First-principles data

Q: What does GGA-PBE give for Cd₂Se₃TeZn₂ in Fmm2?
A: The lowest optical phonon at the zone centre (negative if imaginary) is 49.35 cm⁻¹.

Q: What does SevenNet-0 (machine-learned potential) give for CoFeNiPd in Pmmm?
A: The lowest optical phonon at the zone centre (negative if imaginary) is 103.5 cm⁻¹.

Q: What does r2SCAN meta-GGA give for insoluble anhydrite (anhydrous calcium sulfate)?
A: The lowest optical phonon at the zone centre (negative if imaginary) is 60.62 cm⁻¹.

Q: What does MACE-MPA-0 (machine-learned potential) give for CaCoOS in Pmmm (remark: doubtful: it relaxed to a cell whose proportions differ from the given one's by over 8%)?
A: The lowest optical phonon at the zone centre (negative if imaginary) is -152.4 cm⁻¹.

Task: estimate the PET-OMAD-S (machine-learned potential) result for LiPt₂Zr in Fm3̄m (at 2 GPa).
Answer: lowest optical phonon at the zone centre (negative if imaginary) 97.59 cm⁻¹

Q: What does GGA-PBE give for Ni₂PrSi₂ in I4/mmm?
A: The lowest optical phonon at the zone centre (negative if imaginary) is 106.4 cm⁻¹.

Q: What does MACE-MPA-0 (machine-learned potential) give for Li₂NbS₆Ta in R3?
A: The lowest optical phonon at the zone centre (negative if imaginary) is 76.25 cm⁻¹.

Q: What does GGA-PBEsol give for Al₂As₂GaSb in Imm2?
A: The lowest optical phonon at the zone centre (negative if imaginary) is 66.42 cm⁻¹.

Q: What does PET-OMAD-S+D3(BJ) (machine-learned potential) give for 4H-carborundum (-1.2% biaxial strain in the (0001) plane)?
A: The lowest optical phonon at the zone centre (negative if imaginary) is 187.2 cm⁻¹.

Task: estimate the DFT-LDA result for chromous fluoride in P2₁/c (+2.4% biaxial strain in the (100) plane).
Answer: lowest optical phonon at the zone centre (negative if imaginary) 44.02 cm⁻¹

Q: What does GGA-PBEsol give for Cu₃Pb in P6̄m2?
A: The lowest optical phonon at the zone centre (negative if imaginary) is 90.57 cm⁻¹.

Task: estimate the GGA-PBEsol result for wurtzite InN in P63mc (at 1.5 GPa).
Answer: lowest optical phonon at the zone centre (negative if imaginary) 83.00 cm⁻¹

Q: What does r2SCAN+rVV10 give for Ga₂N₃Y in P3̄m1?
A: The lowest optical phonon at the zone centre (negative if imaginary) is -112.0 cm⁻¹.

Task: estimate the non-SCC DFTB (tight binding) result for C₃Si₅ in P4̄3m.
Answer: lowest optical phonon at the zone centre (negative if imaginary) 182.6 cm⁻¹

Q: What does GGA-PBE give for Hf₂KO₆Ti in Fm3̄m?
A: The lowest optical phonon at the zone centre (negative if imaginary) is -314.0 cm⁻¹.

Task: estimate the SevenNet-0 (machine-learned potential) result for HgPbSc₄ in P6̄m2.
Answer: lowest optical phonon at the zone centre (negative if imaginary) 33.98 cm⁻¹

Task: estimate the SevenNet-0+D3(BJ) (machine-learned potential) result for Cd₂MgSe₄Zn in P3m1.
Answer: lowest optical phonon at the zone centre (negative if imaginary) 26.10 cm⁻¹

Q: What does MEAM (force field) give for MnFeCo3Ni3 in P-4m2?
A: The lowest optical phonon at the zone centre (negative if imaginary) is 139.0 cm⁻¹.

Q: What does GGA-PBE give for a sheet of MoTe2 (+1.2% biaxial strain in its plane)?
A: The lowest optical phonon at the zone centre (negative if imaginary) is 113.4 cm⁻¹.

Q: What does GFN1-xTB (tight binding) give for elemental silicon-II (+1.2% uniaxial strain along [110])?
A: The lowest optical phonon at the zone centre (negative if imaginary) is 126.7 cm⁻¹.

Task: estimate the GGA-PBE result for CCr₂NSc₆ in Fm3̄m.
Answer: lowest optical phonon at the zone centre (negative if imaginary) -42.45 cm⁻¹

Task: estimate the PET-OMat-S+D3(BJ) (machine-learned potential) result for AgAl₅S₈ in F4̄3m.
Answer: lowest optical phonon at the zone centre (negative if imaginary) 58.69 cm⁻¹

Q: What does GGA-PBEsol give for AlAs₂In₅P₄ in Cm?
A: The lowest optical phonon at the zone centre (negative if imaginary) is 49.57 cm⁻¹.

Task: estimate the PET-OMAD-S+D3(BJ) (machine-learned potential) result for CuLiO₂ in C2/m.
Answer: lowest optical phonon at the zone centre (negative if imaginary) 178.1 cm⁻¹